{"formula": "RbCr2MoO8", "sg": "P3m1", "xc": "r2SCAN", "largest local moment [μB]": 2.25, "Js [T]": 0.00, "energy of the lowest non-ferromagnetic order relative to the ferromagnetic state [meV per magnetic atom]": -11}
{"formula": "monoclinic CoFe3O6", "sg": "No. 8", "xc": "HSE06", "largest local moment [μB]": 3.95, "Js [T]": 0.00, "energy of the lowest non-ferromagnetic order relative to the ferromagnetic state [meV per magnetic atom]": -186}
{"formula": "tetragonal Cs2KNiF6", "sg": "No. 139", "xc": "r2SCAN+U", "remark": "the magnetic order is undecided", "largest local moment [μB]": 0.90, "Js [T]": 0.07, "energy of the lowest non-ferromagnetic order relative to the ferromagnetic state [meV per magnetic atom]": 0.0}
{"formula": "triclinic V8O9", "sg": "No. 2", "xc": "r2SCAN+U", "largest local moment [μB]": 2.07, "Fermi-level spin polarization magnitude [%]": 0.0, "energy of the lowest non-ferromagnetic order relative to the ferromagnetic state [meV per magnetic atom]": -244}
{"formula": "monoclinic nickel pyrovanadate", "sg": "No. 12", "xc": "r2SCAN+U", "largest local moment [μB]": 1.70, "Js [T]": 0.00, "energy of the lowest non-ferromagnetic order relative to the ferromagnetic state [meV per magnetic atom]": -1.3}
{"formula": "hexagonal PaCoAsH2", "sg": "No. 187", "xc": "r2SCAN", "largest local moment [μB]": 0.44, "Js [T]": 0.00, "Fermi-level spin polarization magnitude [%]": 0.0, "energy of the lowest non-ferromagnetic order relative to the ferromagnetic state [meV per magnetic atom]": -7}
{"formula": "monoclinic MnP2O7", "sg": "No. 12", "xc": "r2SCAN+U", "largest local moment [μB]": 2.57, "Js [T]": 0.00, "energy of the lowest non-ferromagnetic order relative to the ferromagnetic state [meV per magnetic atom]": -1}
{"formula": "orthorhombic Ca2BiCrO6", "sg": "No. 36", "xc": "r2SCAN+U", "remark": "the magnetic order is undecided", "largest local moment [μB]": 0.80, "Js [T]": 0.08, "energy of the lowest non-ferromagnetic order relative to the ferromagnetic state [meV per magnetic atom]": 0.0}